Calculated properties

[ωB97M-V//ωB97X-D3(BJ)] the reactant complex of the gas-phase protolysis ZrF4 + (CH3)2NNH2 → Zr(CH3N(CH3)NH)F3 + HF, singlet (remark: not checked against measurements): enthalpy minus the summed enthalpies of the isolated reactants, all at 298 K = -108.8 kJ mol⁻¹
[HISS] N vacancy with 2 H atoms added near the interface between Si3N4 and the polar faces of GaN, GaN(0001)/a-Si3N4, Ga face, interface 1, distance 5.1 Å into a-Si3N4 (remark: one site in one model; includes a wider rearrangement of the stack; the carrier is trapped on other atoms nearby; the passivant doesn't stay bonded at the defect; not checked against measurements): −ΔE for the capture of 2 free H atoms, with q = +2 before and after capture = 6.70 eV
[DD-PBE0 on HSE06 geometries] zinc-blende GaAs (space group F-43m), defect pair of a vacancy on the As sublattice and Si on the As site, charge -1, spin 1/2, about C1 symmetry, nucleus: Ga with 3 As at 2.50 to 2.62 Å and 1 Ga at 2.90 Å, 3.58 Å from the atom with the most spin (remark: this charge is never the stable one): local spin population from Voronoi analysis = 0.043 electrons
[r²SCAN] non-crystalline In–Ga–Zn oxide with [In]:[Ga]:[Zn] = 2:1:3, In atom (bonded to 5 O; to 6 O without the defect; 2.47 Å from the defect) at an O vacancy (charge +2; the missing O was bonded to 3 In and 1 Ga; nearest metals In at 2.2 Å, In at 2.3 Å, In at 2.5 Å, Ga at 2.6 Å and Ga at 3.1 Å) (remark: not checked against measurements; a learned potential made the glass; without the cell's charged background, about 0.2 eV higher per unit of positive charge; with the core hole its sign may differ): initial-state In 1s core-level shift (CLS) from the mean In binding energy in the defect-free film = -0.31 eV, initial-state chemical shift of the In 1s XPS binding energy from the same atom's defect-free value = -0.12 eV
[G0W0@ωB97X-D3(BJ)//ωB97X-D3(BJ)] gaseous BBr3(thf), name: tribromo(tetrahydrofuran)boron: binding energy of the occupied level numbered 1 from the HOMO, degenerate sets counted once = 9.4 eV, binding energy of the occupied level numbered 2 from the HOMO, degenerate sets counted once = 9.8 eV, binding energy of the occupied level numbered 3 from the HOMO, degenerate sets counted once = 10.4 eV, binding energy of the occupied level numbered 4 from the HOMO, degenerate sets counted once = 10.7 eV, binding energy of the occupied level numbered 5 from the HOMO, degenerate sets counted once = 11.9 eV, binding energy of the occupied level numbered 6 from the HOMO, degenerate sets counted once = 12.5 eV
[r²SCAN] non-crystalline In–Ga–Zn oxide with [In]:[Ga]:[Zn] = 3:2:1, Zn atom (bonded to 5 O; 2.54 Å from the defect) at interstitial H (charge +1; as a hydroxyl; nearest metals Ga at 2.4 Å, Zn at 2.5 Å, Ga at 2.8 Å, Zn at 2.9 Å and Ga at 3.1 Å) (remark: such values missed their lab check; a learned potential made the glass): C_Q (e²qQ/h) of ⁶⁷Zn = -11.8 MHz, η_Q = 0.70
[PBEsol on HSE06 geometries] c-Si, defect pair of substitutional Ga and substitutional Au, charge -1, spin 1/2, about Cs symmetry, nucleus: Si with 3 Si at 2.32 to 2.37 Å and 1 Au at 2.39 Å, with the most spin, mean of 2 alike: local spin population from Voronoi analysis = 0.148 electrons
[r²SCAN+rVV10] a bilayer of SnSSe (S-Sn-Se from the bottom) on GaSe sliding from AbbA BcA to AbbA CaB stacking, sites lettered from the bottom, anions in capitals, strained to a common lattice (remark: not checked against measurements): interlayer binding energy (in AbbA BcA stacking) = 15.38 meV/Å², interlayer sliding barrier from the AbbA BcA stacking = 19.24 meV per unit cell, sliding barrier per area (out of AbbA BcA stacking) = 1.585 meV/Å², sliding energy barrier from AbbA CaB stacking = 12.29 meV per unit cell
[r²SCAN+rVV10] La-substituted Pbca ZrO2 (antipolar orthorhombic), La/(all cations) = 6.25%, compensating O vacancy site fraction = 1.56%, -1% biaxial strain relative to the polar phase's (001) plane, lowest-energy orientation for this phase, one Zr30La2O63 SQS cell (remark: not checked against measurements): smallest pseudocubic lattice constant = 5.036 Å, intermediate-length cell edge in the pseudocubic setting = 5.152 Å, longest pseudocubic lattice constant = 5.247 Å
[r²SCAN+rVV10] amorphous HfAl2O5, one N2 molecule, at one cell's bottleneck, in a ring of 3 Al, 2 Hf and 5 O atoms, centred 1.62 Å from the nearest atom of the undisturbed glass, closest contact N to O 2.20 Å (remark: a learned potential made the glass; bonds of the glass change; for the intact gas, which may also react with the glass): jump length across the barrier = 4.2 Å, greatest start-to-end displacement of an atom of the glass matrix in the activated hop = 0.8 Å, E_m of that single hop from its higher-energy site (coarser settings) = 0.56 eV, single-hop migration barrier from the deeper site (coarser settings) = 1.68 eV
[r²SCAN on HSE06 geometries] HfZrO4 (space group Pc), defect pair of a vacancy on the O sublattice and Mg on the Hf site, polar orthorhombic phase, Hf and Zr in alternate (001) planes, charge -1, spin 1/2, on the O site with 2 Hf and 1 Zr at a mean 2.11 Å, about C1 symmetry, nucleus: Zr with 6 O at 2.02 to 2.23 Å, with the most spin: e²qQ/h (⁹¹Zr) = -59.5 MHz, local spin population from Voronoi analysis = 0.292 electrons
[r²SCAN+rVV10] polar orthorhombic Hf0.5Zr0.5O2 (space group 29) with a cation-site Ce fraction of 12.5%, (001) epitaxial film, biaxial strain of +2%, alloy modelled by one Hf14Zr14Ce4O64 SQS, spatially uniform switching by oxygen transit through the metal planes, via Pbcm (remark: not checked against measurements): switching barrier E_b = 151.4 meV per formula unit, E_reversed − E_initial (dopants fixed in place) = 0.0 meV per formula unit, spontaneous polarization P_s (half the switched charge along c) = 73.5 μC/cm²
[PBEsol on r²SCAN+rVV10 geometries] vacuum-separated ZrO2 (101) slab containing 6 cation planes and constructed from the tetragonal structure (space group P42/nmc), indices referred to a 3.6 × 3.6 × 5.2 Å cell, clean surfaces, 2 Sc substituting for Zr and 1 O vacancy per 45 Å² surface cell, dopants in the second cation layer from the surface (remark: the same calculation in r2SCAN+rVV10 missed its lab check; the doped film is only metastable; the doped film is only metastable with the dopants in the middle; includes a rearrangement of a face with the dopants in the middle): segregation energy from the film center, negative if favorable = -0.448 eV per Sc
[optB88-vdW//rev-vdW-DF2] the reaction SiHCl3* → SiCl3* + H* on Si-terminated MnP-type RhSi(011) (axes b < a < c) precovered with 3.8 PF3 per nm², 1.58 nm² cell (remark: the same calculation in rev-vdW-DF2 missed its lab check on clean surfaces' barriers; it binds differently on the clean surface): transition-state destabilization relative to the clean surface, both energies referenced to the gas (positive = less stable) = 0.33 eV
[r²SCAN] amorphous In-Ga-Zn oxide (In:Ga:Zn = 1:4:1), In atom (bonded to 6 O; 3.66 Å from the defect) at an O vacancy (charge +2; the missing O was bonded to 1 In, 2 Ga and 1 Zn; nearest metals In at 2.4 Å, Ga at 2.5 Å, Zn at 2.7 Å, Ga at 2.8 Å and Zn at 3.2 Å) (remark: such values missed their lab check, which had only other elements; a learned potential made the glass; includes a lasting rearrangement of the glass): ¹¹⁵In quadrupolar coupling constant C_Q = -78 MHz, η_Q = 0.85
[HSE] V_O near the amorphous-Al2O3/ZnO(11-20) interface, distance from interface 1 into ZnO = 3.8 Å, 4 bonds to Zn (remark: one site in one model; a metastable level; this method missed its lab check): energy of the +2/+1 transition level relative to the valence-band edge of ZnO = 2.05 eV, E_c − E(+2/+1), ZnO = 0.47 eV, thermodynamic charge-state transition energy (+2/+1) measured from the valence band top of amorphous Al2O3 = 1.80 eV, CTL (+2/+1) depth below the a-Al2O3 CBM = 3.63 eV, energy of the +1/0 transition level relative to the valence-band edge of ZnO = 1.39 eV, E_c − E(+1/0), ZnO = 1.14 eV
[PBEsol on rescaled r²SCAN geometries] RhAl (space group Pm-3m), one P atom captured by the Rh monovacancy, 8 Al and 6 Rh around P, counting Rh vacancy formation relative to pure Rh, P supplied by PH3 with loss of H2 (remark: not checked against measurements): E_sol (no ZPE) = 3.22 eV, zero-point-corrected dissolution energy (zero-point term from r²SCAN) = 3.02 eV
[LDA + Kubo-Greenwood on PBEsol geometries] IrAl (space group Pm-3m), randomly placed interstitial N atoms, 11.8 per 100 lattice sites, begun on the site that a learned potential chose, atoms at rest, averaged over directions (remark: not checked against measurements; spin-orbit coupling, which is left out, would probably raise it; the interstitials may not be on their most stable site; another site could change it twofold or more; many interstitials left their starting site): ρ_0 = 191 μΩ·cm, residual resistivity per unit defect concentration = 16 μΩ cm per % of sites
[transition-state theory on PBEsol with r²SCAN+rVV10's prefactor] lone Mg adatom at a square-microfaceted A step on Al(111) (remark: the same calculation in r2SCAN+rVV10 missed its lab check on barriers; only a scale, as the barrier is under 3 kT): terrace hopping rate per path at 25 °C = 8e+11 s⁻¹, terrace hopping rate per path at 100 °C = 9.1e+11 s⁻¹, terrace hopping rate per path at 250 °C = 1e+12 s⁻¹, terrace hopping rate per path at 400 °C = 1.1e+12 s⁻¹
[DD-RSH-CAM] rhombohedral BaTiO3, vanadium on the Ba site (remark: this charge state isn't settled): closest vanadium–oxygen distance, charge state +3 = 1.76 Å, displacement of V from the lattice site in charge state +3 = 1.19 Å, closest vanadium–oxygen distance, charge state +2 = 1.82 Å, displacement of V from the lattice site in charge state +2 = 1.25 Å, closest vanadium–oxygen distance, charge state +1 = 1.94 Å, displacement of V from the lattice site in charge state +1 = 1.14 Å
[r²SCAN] added Ir atom in a-HfAl2O5, defect charge +3, E_F at mid-gap, mean over cells (lowest-energy site in each) (remark: not checked against measurements; a learned potential made the glass; the glass settled further in some cells): heat of solution relative to bulk Ir = 4.91 eV, solution energy relative to a free Ir atom = -2.19 eV
[PBEsol on r²SCAN+rVV10 geometries] vacuum-separated ZrO2 (101) slab containing 6 cation planes and constructed from the tetragonal structure (space group P42/nmc), indexed on a 3.6 × 3.6 × 5.2 Å cell, with 2 H2O taken up on each face, doped with 1 Al for Zr and 1 interstitial H per 45 Å² cell, dopants in the outermost cation layer (remark: the same calculation in r2SCAN+rVV10 missed its lab check; the doped film is only metastable with the dopants in the middle): segregation energy relative to the film center (negative = favorable) = -1.681 eV per Al
[PBEsol on r²SCAN geometries] Ta5N6 (space group P6_3/mcm), Bi on the N site (remark: not checked against measurements): E_sol(Bi) vs. bulk Bi and N2 = 8.32 eV
[rev-vdW-DF2] CH at the Se site of a free-standing CdI2-type (1T) HfSe2 monolayer (remark: a shallow level, mostly set by the cell's size; depends on the cell's size; such values missed their lab check): (-1/0) level relative to the valence band maximum = 0.18 eV, (-1/0) level's depth below the conduction band minimum = 0.39 eV, defect level ε(0/-1) with respect to the vacuum level = -5.52 eV